1. Al6PAs5 (C2): MACE-MPA-0 (machine-learned potential) lowest optical phonon at the zone centre (negative if imaginary) 103.0 cm⁻¹
2. V5W2Cr (I4/mmm): MACE-MPA-0 (machine-learned potential) lowest optical phonon at the zone centre (negative if imaginary) 145.7 cm⁻¹
3. Ga4AlAs5 (Imm2): MACE-MPA-0 (machine-learned potential) lowest optical phonon at the zone centre (negative if imaginary) 58.25 cm⁻¹
4. InSeF (C2/m): PET-MAD-S 1.6+D3(BJ) (machine-learned potential) lowest optical phonon at the zone centre (negative if imaginary) 61.07 cm⁻¹